crystal & system & functional & remark & bond length C-H [Å] & bond length C-Ir (to the surface) [Å] & height above the adsorbate-free surface's top heavy atom [Å] \\
\hline
clean Ir(111) surface & C atom (in CH3; bonded to 3 H, and to Ir of the surface; one of 2 alike) of reacted InMe3 (split into CH3In (on Ir) and 2 × CH3 (on Ir)), 0.98 nm⁻² coverage & r2SCAN+rVV10 & other products may be lower & 1.09 & 2.11 & 2.2 \\